First-principles data

Calculations on [NiCl(H2O)5]⁺ in aqueous solution (octahedral, triplet) with B3LYP-D4/C-PCM with 12 explicit outer waters yield a mean bond length ⟨Ni–Cl⟩ of 2.471 angstrom, an average Ni–OH₂ bond length of 2.107 angstrom, a number of H-bonds donated by the solute to the outer waters of 9 and a number of hydrogen bonds accepted from outer-sphere water molecules of 8.
With B3LYP-D4/C-PCM with 12 explicit outer waters, we obtain for [NiCl3(OH)(H2O)2]2− in water (octahedral, triplet) (remark: a species may have a lower form) a mean bond length ⟨Ni–Cl⟩ of 2.509 angstrom, a mean Ni–O(hydroxo) distance of 2.041 angstrom, an average Ni–OH₂ bond length of 2.140 angstrom, a number of H-bonds donated by the solute to the outer waters of 4 and a number of hydrogen bonds accepted from outer-sphere water molecules of 10.